DFT (r2SCAN) predicts that OsTaGe (space group F$\bar{4}$3m, no. 216) has a theoretical energy gap of 0.00 eV. HSEsol predicts that Ga$_{2}$BaSiTe$_{6}$ (space group P1, no. 1) has a theoretical energy gap of 1.84 eV. DFT (r2SCAN) predicts that Sr$_{2}$As$_{2}$O$_{3}$Se$_{2}$ (space group Fdd2, no. 43) has a theoretical energy gap of 2.44 eV. evGW0 predicts that AgReO4 (space group I41/a) has a theoretical energy gap of 4.45 eV.